Simulation summary

## ZrIrAs [P31m], neutral arsenic-site vacancy (next to 6 Ir and 3 Zr), supercell of 27 atoms
HSE06 results
DOS within ~0.4 eV of E_F: 0.289 states/eV per atom

## WIr5Al4 [P4/mmm]
SG4 results
remark: doubtful: it includes the strain energy of another functional's geometry
ΔH_f: -0.78 eV/atom